With PBEsol, we obtain for a thin (110)-oriented layer of MnFe2PdNi2 (slab thickness of about 7 Å, indexed in the ordered cell, Mn atoms nearest the surface replaced with V) (remark: doubtful) an E_vac − EF of 4.57 eV.
Calculations on a thin (010)-oriented layer of MgIn3Sn2 (slab thickness of about 14 Å, indexed in the ordered cell, Sn atoms nearest the surface replaced with Sb) with LDA yield an E_vac − EF of 4.25 eV.
Calculations on orthorhombic CaGaAl2(001) surface (Pnma, No. 62) (slab thickness = 16.9 Å) with r2SCAN yield an E_vac − EF of 3.76 eV.
Calculations on tetragonal Nb3Al2(100) surface (P4/mbm, No. 127) (slab thickness = 13.9 Å) with HSE12s yield an E_vac − EF of 4.19 eV.
With HSE06, we obtain for the (110) surface of HfTiCu (P4/nmm) (8.6 Å film) an E_vac − EF of 4.08 eV.
With r2SCAN, we obtain for orthorhombic ZrPtSi2(001) surface (Cmcm, No. 63) (slab thickness = 7.8 Å) an E_vac − EF of 4.45 eV.
With r2SCAN, we obtain for the (11-20) surface of Ru6Pt (R-3m) (5.4 Å film) an E_vac − EF of 4.72 eV.
Calculations on monoclinic Y5Ir2(001) surface (C2/c, No. 15) (slab thickness = 7.1 Å) with r2SCAN yield an E_vac − EF of 3.10 eV.
Calculations on a thin (110)-oriented layer of La3Zn2Al (roughly 13 Å in thickness, outermost Al sites occupied by In) with HSE06 yield an E_vac − EF of 3.11 eV.
With PBEsol, we obtain for monoclinic TaMo10(110) surface (C2/m, No. 12) (slab thickness = 12.4 Å) an E_vac − EF of 4.10 eV.
Calculations on tetragonal Ba3LaO4(100) surface (I4/mmm, No. 139) (slab thickness = 8.0 Å) with HSE06 yield an E_vac − EF of 2.52 eV.
With r2SCAN, we obtain for hexagonal MoRu4Co(11-20) surface (P-6m2, No. 187) (slab thickness = 6.7 Å) an E_vac − EF of 4.31 eV.
Calculations on a thin (100)-oriented layer of La2ScGe2 (slab thickness of about 8 Å, surface indexed in the ordered cell) with HSE06 yield an E_vac − EF of 2.46 eV.
With r2SCAN, we obtain for monoclinic La8PdSn2(001) surface (C2/m, No. 12) (slab thickness = 12.9 Å) an E_vac − EF of 2.95 eV.
Calculations on hexagonal HfCo6Si6(10-11) surface (P6/mmm, No. 191) (slab thickness = 11.0 Å) with v2-sregTM yield an E_vac − EF of 5.04 eV.
With rev-vdW-DF2, we obtain for orthorhombic ZrMnGe(010) surface (Pnma, No. 62) (slab thickness = 7.4 Å) an E_vac − EF of 4.21 eV.
Calculations on tetragonal Ba2MnO4(100) surface (I4/mmm, No. 139) (slab thickness = 9.8 Å) with PBEsol (remark: not the ground state) yield an E_vac − EF of 3.31 eV.
With HSE06, we obtain for the (010) surface of NbW2Mo3 (Cmmm) (19.0 Å film) an E_vac − EF of 3.72 eV.
With PBEsol, we obtain for the (001) surface of Au5Cu6Zn (Immm) (5.9 Å film) (remark: doubtful) an E_vac − EF of 5.06 eV.
With r2SCAN+SOC, we obtain for the (100) surface of Ag2CuIn4 (C2/m) (11.9 Å film) (remark: doubtful) an E_vac − EF of 3.92 eV.
With LDA, we obtain for monoclinic Ti2Mo3Si4(100) surface (P21/c, No. 14) (slab thickness = 12.3 Å) an E_vac − EF of 4.92 eV.
With LDA, we obtain for a thin (100)-oriented layer of FeCo4Ge (slab thickness of about 15 Å, indexed in the ordered cell, Co atoms nearest the surface replaced with Pt) an E_vac − EF of 5.14 eV.
With GAM, we obtain for the (11-20) surface of WMo2Ru3 (P-6m2) (4.1 Å film) an E_vac − EF of 3.96 eV.
With HISS, we obtain for orthorhombic La2RhPdGe4(110) surface (Amm2, No. 38) (slab thickness = 6.2 Å) an E_vac − EF of 3.96 eV.